Simulation summary

Compound; Symmetry; System; Theory; Remark; Result
Eu2RuH6; Fm-3m; -; EV93; -; total magnetic moment per atom 1.56 Bohr magnetons per atom
Pt₃Sn₄ (001) surface; C2/m, no. 12; film thickness 10.8 Å; HSE06; -; calculated band gap 0.00 eV
K₂AlH₅; P4/mmm, no. 123; substitutional Sn on the Al site, on 1 of 4 sublattice sites; HSE06; doubtful: the moment doesn't fit the electron count, so bands are partly filled on this k-mesh; "calculated widest band gap in the vicinity of the Fermi level 1.783 eV; calculated HOMO-LUMO gap 0.000 eV; net magnetic moment of the simulation cell (spin only) 0.750 μ_B; largest single-site spin moment (m_max) 0.179 μ_B"
AgCuCdSnSe₄; I4̄, no. 82; substitutional Cl on the Se site, on 1 of 20 sublattice sites; r2SCAN; doubtful; substitution energy -0.18 eV
Au₁₂CuIn₃; Amm2, no. 38; neutral In-on-Au antisite (site 3 of 7), 32-atom cell, μi = μi(pure element); PET-OMAD-S (machine-learned potential); -; ΔEf -0.17 eV
Sr₅O₄; I4/m, no. 87; -; HSE06; doubtful; electron band mass 0.69 m_0
Mg2ScCu; P4mm; -; HSE06; -; "stiffness matrix element C33 67.00 GPa; stiffness matrix element C44 47.84 GPa; Hill-averaged Poisson ratio 0.235"
C₂BiO₃; C2/m, no. 12; -; HSE06+D3(BJ); -; "calculated widest band gap in the vicinity of the Fermi level 3.418 eV; calculated HOMO-LUMO gap 3.418 eV"
Sc₄Ge₃; I4̄3d, no. 220; substitutional Sn on the Ge site, 16.7% Sn substitution; PBEsol; -; density of states within about 0.4 eV of the Fermi energy 0.534 states/eV per atom
ZrMnGe; -; (001) thin film, thickness ≈ 14 Å, indices referred to the ordered cell; HSEsol; -; "density of states within about 0.2 eV of the Fermi energy 0.394 states/eV per atom; spin polarisation near the Fermi level -24.75 %; largest single-site spin moment (m_max) 3.373 μ_B"
MgBeGe₂P₃Sb; P1, no. 1; -; r2SCAN; -; "transverse elastic wave velocity in the polycrystal 3.313 km/s; elastic-constant Debye temperature TD 393.6 K"
LaRhGe₂ (001) surface; Cmcm, no. 63; film thickness 4.3 Å; HISS; -; work function φ 4.09 eV
β-SrCN₂; R3̄m, no. 166; substitutional As on the N site, on 1 of 16 sublattice sites; optB88-vdW; -; "calculated widest band gap in the vicinity of the Fermi level 2.610 eV; calculated HOMO-LUMO gap 2.610 eV"
ordered Cd₀.₂Zn₀.₈Se₀.₄Te₀.₆; Cm, no. 8; substitutional Sb on the Te site (site 1 of 3), 16.7% Sb substitution; HSE06; -; "calculated widest band gap in the vicinity of the Fermi level 1.059 eV; calculated HOMO-LUMO gap 0.000 eV"
Na2CrF4; P21/c; (010) surface, 4.7 Å film; HSE06; -; largest single-site spin moment (m_max) 3.236 μ_B
ordered HgSe₀.₅Te₀.₅ (110) surface; Pmn2₁, no. 31; film thickness 8.0 Å; HSE06; -; electron affinity (EA) 4.06 eV
W₃Cr (110) surface; Fm3̄m, no. 225; film thickness 8.7 Å; PBEsol; -; specific surface energy 3.52 J m⁻²
HfIr₈ (110) surface; I4/mmm, no. 139; film thickness 11.6 Å; PBEsol; -; calculated band gap 0.00 eV
RbMgCl₃; P6₃/mmc, no. 194; neutral Mg vacancy, 40-atom supercell; PBEsol; doubtful: the moment doesn't fit the electron count, so bands are partly filled on this k-mesh; "net magnetic moment of the simulation cell (spin only) 1.875 μ_B; largest single-site spin moment (m_max) 0.245 μ_B"
H-type La₂Si₂O₇; -; substitutional Lu on the La site (site 1 of 4), on 1 of 8 sublattice sites; PBEsol0; -; "calculated widest band gap in the vicinity of the Fermi level 7.288 eV; calculated HOMO-LUMO gap 7.288 eV"
MgSc₂ZrO; P2/m, no. 10; substitutional Se on the O site, on 1 of 6 sublattice sites; r2SCAN; -; "unit cell dimension a 4.515 Å; cell length b 4.541 Å; length of lattice vector c 4.654 Å; average nearest-neighbor distance at the 6-coordinate dopant site 2.513 Å; volumetric strain based on volume per atom 6.327 %"
Hf₃MnN; Cmcm, no. 63; -; SevenNet-0 (machine-learned potential); doubtful: it relaxed to a cell whose proportions differ from the given one's by over 8%; "Voigt–Reuss–Hill shear modulus 37.54 GPa; VRH-averaged elastic modulus E 102.3 GPa; Hill-averaged Poisson ratio 0.363; polycrystalline longitudinal elastic wave velocity vl 3.706 km/s; transverse elastic wave velocity in the polycrystal 1.719 km/s; elastic-constant Debye temperature TD 229.7 K"
Ca₂RhIn₈; P4/mmm, no. 123; -; r²SCAN+SOC; -; density of states within about 0.4 eV of the Fermi energy 0.391 states/eV per atom
ordered Sc₂S₂.₅Se₀.₅; C2/m, no. 12; substitutional Ca on the Sc site (next to 5 S and 1 Se), 6.25% Ca substitution; PBEsol; -; "unit cell dimension a 16.12 Å; cell length b 3.709 Å; length of lattice vector c 7.520 Å; average nearest-neighbor distance at the 6-coordinate dopant site 2.779 Å; volumetric strain based on volume per atom 0.245 %"
LiPd₂; Fd3̄m, no. 227; substitutional Cu on the Li site, on 1 of 8 sublattice sites; PBEsol; -; density of states within about 0.4 eV of the Fermi energy 0.461 states/eV per atom
SrAsH; P2₁/m, no. 11; -; HISS; -; electron band mass 0.41 m_0
SnGeTe₃; P3̄1m, no. 162; -; BEEF-vdW; -; formation energy -0.14 eV per atom
Ti₂NbPd (110) surface; P4/mmm, no. 123; film thickness 11.2 Å; LDA; -; density of states within about 0.2 eV of the Fermi energy 1.350 states/eV per atom
Nb₄AlC₃ MAX phase; -; -; optB86b-vdW; -; density of states within about 0.4 eV of the Fermi energy 0.318 states/eV per atom
ZrHgS₂ (112̄0) surface; R3̄m, no. 166; film thickness 3.6 Å; GW (G0W0@r²SCAN); -; calculated band gap 4.30 eV
1T-PtS₂; -; substitutional Bi on the S site, on 1 of 18 sublattice sites; rVV10; doubtful; "net magnetic moment of the simulation cell (spin only) 0.403 μ_B; largest single-site spin moment (m_max) 0.053 μ_B"
ordered In₀.₂Al₀.₈As₀.₂Sb₀.₄P₀.₄; Imm2, no. 44; -; HSE06; -; "ρ 3.964 g cm⁻³; average nearest-neighbor distance ⟨dNN⟩ 2.462 Å; unit cell dimension a 4.143 Å; cell length b 20.78 Å; length of lattice vector c 5.869 Å; average distance from Sb to its 4 nearest neighbors 2.641 Å"